Simulation summary

Crystal  Symmetry  System  Theory  Hole mass (harmonic mean over directions) [m_e]
ordered Pb2CdO2Br0.5Cl1.5  P1  (010) plane strained biaxially by +0.75%  DFT-LDA  1.296